First-principles data

| formula | case | method | remark | E_c (intrinsic, max. path slope, forward) [MV/cm] | backward intrinsic coercive field (maximum-slope estimate from the switching path) [MV/cm] |
|---|---|---|---|---|---|
| ferroelectric orthorhombic (Pca2_1) HfO2 with 3.12% uncompensated oxygen vacancies (per O site) | (111) film, biaxial strain of 0%, Hf32O62 cell, homogeneous reversal via Pbcm in which oxygen passes through the cation planes | DFT (LDA) | the same calculation in r2SCAN+rVV10 missed its lab check; real films switch at far lower fields | 17.0 | 17.0 |
| polar orthorhombic (Pca21) Hf0.5Zr0.5O2 with Ga on 12.5% of the cation sites and compensating vacancies on 3.12% of the O sites | (001) film with ε_xx = ε_yy = -2% in the film plane, one Hf14Zr14Ga4O62 SQS supercell, homogeneous reversal, former spacer layers carrying the polarization afterwards and former polar layers acting as spacers | r²SCAN+rVV10 | this method missed its lab check; real films switch at far lower fields | 10.0 | 24.3 |
| Ce-doped polar orthorhombic ZrO2 (Pca2₁) with Ce on 12.5% of cation sites | film orientation (001), biaxial strain 0%, one Zr28Ce4O64 SQS, switching path: uniform, via tetragonal | DFT (r2SCAN) | the same calculation in r2SCAN+rVV10 missed its lab check; real films switch at far lower fields | 7.0 | 6.4 |
| polar orthorhombic (Pca21) ZrO2 with Nd on 6.25% of the cation sites and compensating vacancies on 1.56% of the O sites | film orientation (111), biaxial strain 0%, one Zr30Nd2O63 SQS, switching path: uniform, via tetragonal | DFT (r2SCAN) | the same calculation in r2SCAN+rVV10 missed its lab check; real films switch at far lower fields | 7.2 | 10.7 |
| wurtzite-type GaN with magnesium substituted on 16.7% and silicon on 16.7% of the cation sites | ε = 0% (biaxial), (0001) film, Ga32Mg8Si8N48 SQS supercell, collective wurtzite-to-wurtzite inversion via the layered-hexagonal geometry | r²SCAN+rVV10 | this method missed its lab check; real films switch at far lower fields | 42.6 | 43.6 |
| polar orthorhombic (Pca21) Hf0.25Zr0.75O2 with Mg on 3.12% of the cation sites and compensating vacancies on 1.56% of the O sites | zero stress, one Zr24Hf7MgO63 SQS supercell, coherent switching path through the t-phase | r²SCAN+rVV10 | this method missed its lab check; real films switch at far lower fields | 10.2 | 8.2 |
| ZnS (wurtzite), Cd content 8.33% of cation sites | no applied stress, one quasirandom Zn44Cd4S48 supercell, single-domain homogeneous reversal by way of the h-BN-type structure | r²SCAN+rVV10 | this method missed its lab check; real films switch at far lower fields | 33.0 | 33.1 |
| wurtzite ZnO with Ge on 2.08% of the cation sites and compensating vacancies on 2.08% of the cation sites | stress-free, one quasi-random Zn46GeO48 cell, uniform polarization reversal through the layered hexagonal structure | r²SCAN+rVV10 | this method missed its lab check; real films switch at far lower fields | 16.4 | 16.4 |
| HfO2:(Y,W) in the polar Pca2₁ phase, on 6.25% and 3.12% of cation sites respectively | σ = 0, one Hf29Y2WO64 SQS supercell, coherent polarization reversal with polar/spacer layer exchange | DFT (LDA) | the same calculation in r2SCAN+rVV10 missed its lab check; another path to the same state is lower; real films switch at far lower fields | 18.0 | 19.2 |
| wurtzite-type Al0.67Sc0.33N with magnesium substituted on 2.08% and silicon on 2.08% of the cation sites | no applied stress, one quasirandom Al30Sc16SiMgN48 supercell, single-domain homogeneous reversal by way of the h-BN-type structure | DFT (LDA) | the same calculation in r2SCAN+rVV10 missed its lab check; real films switch at far lower fields | 8.3 | 7.8 |
| Pca2₁ ZrO2 with 3.12% Sc on cation sites and 1.56% H on anion sites | zero stress, one Zr31ScO63H SQS supercell, coherent switching path through the t-phase | DFT (LDA) | the same calculation in r2SCAN+rVV10 missed its lab check; real films switch at far lower fields | 10.7 | 10.2 |
| wurtzite-type GaN with magnesium substituted on 8.33% and silicon on 8.33% of the cation sites | ε = 0% (biaxial), (0001) film, Ga40Mg4Si4N48 SQS supercell, collective wurtzite-to-wurtzite inversion via the layered-hexagonal geometry | DFT (r2SCAN) | the same calculation in r2SCAN+rVV10 missed its lab check; real films switch at far lower fields | 43.7 | 42.9 |